Simulation summary

| Crystal | Space group | System | Theory | Remark | Result |
|---|---|---|---|---|---|
| tetragonal B<sub>2</sub>In<sub>3</sub>P<sub>5</sub> | P4/mmm | - | WC | - | density of states within about 0.2 eV of the Fermi level 0.354 states/eV per atom |
| tetragonal Al<sub>2</sub>CoHfIr<sub>2</sub>Ti<sub>2</sub> | P-4m2 | - | HSE06 | - | density of states within about 0.2 eV of the Fermi level 0.300 states/eV per atom |
| tetragonal Ca<sub>2</sub>CdGe<sub>3</sub>Pt<sub>4</sub> | P-4m2 | - | GGA-PBEsol | - | density of states within about 0.2 eV of the Fermi level 0.539 states/eV per atom; elastic constant C11 126.4 GPa; elastic constant C12 84.09 GPa; elastic constant C13 117.9 GPa; elastic constant C33 167.0 GPa; elastic constant C44 32.62 GPa |
| tetragonal RuTa | P4/mmm | - | TPSS | - | density of states within about 0.2 eV of the Fermi level 1.001 states/eV per atom; mean Fermi velocity 4.854 10⁵ m/s |
| monoclinic RuTa<sub>5</sub> | C2/m | - | GGA-PBEsol | - | density of states within about 0.2 eV of the Fermi level 0.677 states/eV per atom |
| CuIrNi2Al4 | Pmm2 | - | GGA-PBEsol | - | density of states within about 0.2 eV of the Fermi level 0.288 states/eV per atom |
| orthorhombic PdS<sub>2</sub> (palladium disulfide) | Pnnm | +3.6% isotropic strain within the (100) plane | HSE06 | - | density of states within about 0.2 eV of the Fermi level 0.403 states/eV per atom |
| V5MnFe4 | P4/mmm | - | r²SCAN | doubtful | density of states within about 0.2 eV of the Fermi level 0.650 states/eV per atom; spin polarisation near the Fermi level 32.79 %; shear modulus (Hill average) 99.59 GPa; Young's modulus (Hill average) 230.2 GPa; elastic constant C11 237.6 GPa; elastic constant C12 50.05 GPa |
| monoclinic Al<sub>3</sub>Se<sub>2</sub>Te<sub>2</sub> | C2/m | - | HSE06 | - | density of states within about 0.2 eV of the Fermi level 0.206 states/eV per atom |
| hexagonal B<sub>6</sub>Hf<sub>2</sub>Mg | P6/mmm | fixed MgNb<sub>2</sub>B<sub>6</sub> cell | AM05 | - | density of states within about 0.2 eV of the Fermi level 0.150 states/eV per atom |
| monoclinic Ag<sub>5</sub>Tl<sub>3</sub> | C2/m | fixed Ag<sub>5</sub>Al<sub>3</sub> cell | HSE06 | - | density of states within about 0.2 eV of the Fermi level 0.196 states/eV per atom |
| cubic Ir<sub>2</sub>Ta | Fd-3m | - | r2SCAN+rVV10 | - | density of states within about 0.2 eV of the Fermi level 1.145 states/eV per atom |
| LaZnAl2Si | I4mm | - | r2SCAN+D3(BJ) | - | density of states within about 0.2 eV of the Fermi level 0.473 states/eV per atom |
| MnTeS2 | R-3m | +2% biaxial strain in the (0001) plane | LDA | - | density of states within about 0.2 eV of the Fermi level 0.723 states/eV per atom; mean Fermi velocity 3.497 10⁵ m/s; spin polarisation near the Fermi level -54.21 %; largest spin moment on one atom 1.912 μB; magnetocrystalline anisotropy (positive for an easy axis) -0.187 meV/atom; magnetocrystalline anisotropy per volume (positive for an easy axis) -1.572 MJ/m³ |
| tetragonal Al<sub>2</sub>MoTi<sub>3</sub> | P4/mmm | at a pressure of 8 GPa | r²SCAN | - | density of states within about 0.2 eV of the Fermi level 0.602 states/eV per atom |
| monoclinic Al<sub>2</sub>Te<sub>5</sub> | C2/m | fixed Tl<sub>2</sub>Te<sub>5</sub> cell | HSE06 | - | density of states within about 0.2 eV of the Fermi level 0.365 states/eV per atom |
| La4PdAg3 | Pmm2 | - | HISS+SOC | - | density of states within about 0.2 eV of the Fermi level 0.718 states/eV per atom |
| Pt8Al | I4/mmm | -1% uniaxial strain along [001] | vdW-DF-C09 | - | density of states within about 0.2 eV of the Fermi level 0.914 states/eV per atom; energy relative to the unstrained cell 0.667 meV/atom; uniaxial stress, positive in tension -1.470 GPa |
| tetragonal Ag<sub>2</sub>In<sub>2</sub>Y | I4/mmm | - | r²SCAN | - | density of states within about 0.2 eV of the Fermi level 0.459 states/eV per atom |
| tetragonal Au<sub>4</sub>CeIn<sub>2</sub>Y | P4/mmm | - | GGA-PBEsol | doubtful | density of states within about 0.2 eV of the Fermi level 1.023 states/eV per atom; largest spin moment on one atom 0.557 μB |
| monoclinic B<sub>3</sub>V<sub>2</sub>Zr<sub>2</sub> | C2/m | +2% isotropic strain within the (010) plane | GGA-PBEsol | - | density of states within about 0.2 eV of the Fermi level 0.717 states/eV per atom; energy relative to the unstrained cell 8.640 meV/atom; mean in-plane stress, positive in tension 5.027 GPa |
| Ca2AgAuAs2 | P-6m2 | - | HSE06 | - | density of states within about 0.2 eV of the Fermi level 0.014 states/eV per atom |
| monoclinic Co<sub>2</sub>MnNi<sub>6</sub> | C2/m | - | r²SCAN | - | density of states within about 0.2 eV of the Fermi level 0.847 states/eV per atom; spin polarisation near the Fermi level -68.10 %; largest spin moment on one atom 3.512 μB |
| U2NiCdSn2 | P-6m2 | - | GGA-PBEsol | - | density of states within about 0.2 eV of the Fermi level 1.535 states/eV per atom; spin polarisation near the Fermi level 32.36 %; largest spin moment on one atom 1.702 μB |